Simulation summary

Within PBEsol on HSE06 geometries, the Mg-vacancy pair (Mg(Al)–V(N)) in wurtzite AlN (P6₃mc) (charge -1, spin 1/2, about Cs symmetry, nucleus: Al with 3 N at 1.90 Å, with the most spin) is found to have a Voronoi atomic spin population ρ of 0.250 electrons.
Within PBEsol on HSE06 geometries, Si-site Mg complexed with Si-site vanadium in 4H-SiC (4H polytype, charge +1, spin 1, on the hexagonal site of Si and the quasi-cubic site of Si, about Cs symmetry, nucleus: Si with 4 C at 1.86 to 1.89 Å, 1.86 Å from the atom with the most spin, mean of 2 alike) is found to have a Voronoi atomic spin population ρ of 0.011 electrons.
Within DD-PBE0 on HSE06 geometries, the S-H pair (S(As)–Hᵢ) in ZB GaAs (charge +1, spin 1/2, about C3v symmetry, nucleus: Ga with 4 As at 2.44 to 2.45 Å, 5.86 Å from the atom with the most spin, mean of 3 alike) (remark: this charge is never the stable one) is found to have a Voronoi atomic spin population ρ of 0.005 electrons.
Within r2SCAN on HSE06 geometries, Sr on Hf's site next to interstitial Li in monoclinic HfO2 (P21/c) (charge 0, spin 1/2, about C1 symmetry, nucleus: Hf with 7 O at 2.02 to 2.21 Å, 2.2 Å from the atom with the most spin) (remark: this charge is never the stable one) is found to have a Voronoi atomic spin population ρ of -0.004 electrons.
Within HSE06, the Au-Ga pair (Au(Si)–Ga(Si)) in diamond cubic Si (charge 0, spin 1, about C3v symmetry, nucleus: Si with 3 Si at 2.34 to 2.36 Å and 1 Au at 2.42 Å, 2.42 Å from the atom with the most spin, mean of 3 alike) (remark: the ground state is unsure) is found to have a Voronoi atomic spin population ρ of 0.257 electrons, a PAW-sphere s spin population of the atom of 0.011 electrons, a p-orbital spin population in the atom's PAW sphere of 0.095 electrons and a d-orbital spin population in the atom's PAW sphere of 0.004 electrons.
A S-vacancy complex (S(Ge)–V(Ge)) in Ge-I (at the measured lattice, charge -1, spin 1/2, about Cs symmetry, nucleus: Ge with 3 Ge at 2.48 to 2.53 Å, with the most spin, mean of 2 alike) was studied in HSE06 (remark: probably depends on the cell's size; sensitive to the k-mesh), where its Voronoi atomic spin population ρ equals 0.170 electrons, its PAW-sphere s spin population of the atom equals 0.050 electrons and its p-orbital spin population in the atom's PAW sphere equals 0.062 electrons.
Within DD-PBE0 on HSE06 geometries, vanadium (V, which isn't a vacancy) on Zr's site in monoclinic ZrO2 (P21/c) (charge -2, spin 3/2, about C1 symmetry, nucleus: V with 6 O at 2.05 to 2.30 Å, part of the defect and with the most spin) is found to have a Voronoi atomic spin population ρ of 2.671 electrons.
Within PBEsol on HSE06 geometries, B on Si's site next to Si on Hf's site in HfSiO4 (I41/amd) (charge 0, spin 1/2, about C1 symmetry, nucleus: Si with 5 O at 1.68 to 1.86 Å, part of the defect, 1.68 Å from the atom with the most spin) (remark: a lower, rearranged state exists) is found to have a Voronoi atomic spin population ρ of -0.003 electrons.